{"compound": "La8Se3O", "space_group": "No. 8", "method": "r2SCAN meta-GGA", "mean interatomic distance between oxygen and its 6 nearest neighbouring atoms [angstrom]": 2.623, "mean interatomic distance between selenium and its 6 nearest neighbouring atoms [angstrom]": 3.001}
{"compound": "Ra2Rb2O3", "space_group": "No. 12", "method": "HSE06 hybrid DFT", "mean interatomic distance between oxygen and its 6 nearest neighbouring atoms [angstrom]": 2.820}
{"compound": "Mg4NbS3O2", "space_group": "Cm", "method": "r2SCAN meta-GGA", "mean interatomic distance between oxygen and its 6 nearest neighbouring atoms [angstrom]": 2.346, "mean interatomic distance between sulfur and its 6 nearest neighbouring atoms [angstrom]": 2.539}